Calculated properties

crystal; space group; theory; remark; magnetic moment [μB per atom]
Cs2SnGe3O9; P63/m; r²SCAN+rVV10; -; 0.00
NaSnI3; No. 44; r²SCAN+rVV10; -; 0.00
LaRh; No. 221; r²SCAN+rVV10; -; 0.00
aluminum tantalate; No. 60; HSE; -; 0.00
SrDyAlO4; No. 107; r²SCAN; 4f moments left out; 0.00
sodium dichromate; No. 12; r²SCAN; -; 0.00
HgCdAsBr; Pmma; r²SCAN+rVV10; -; 0.00
TbAs; Fm-3m; r²SCAN; 4f moments left out; 0.00
Ti3P2H2; No. 166; r²SCAN; the magnetic order is undecided; 0.00
2H-PbI2; P-3m1; rev-vdW-DF2; -; 0.00
tin tungstate; No. 88; r²SCAN+rVV10; -; 0.00
MoTeO6; P-1; r²SCAN; -; 0.00
LiZn2; No. 141; r²SCAN; -; 0.00
TlPbSeF; No. 160; rev-vdW-DF2; -; 0.00
Hg3HfCl6; No. 12; HSE06+D3; -; 0.00
TaI3F6; No. 1; r²SCAN+rVV10; -; 0.00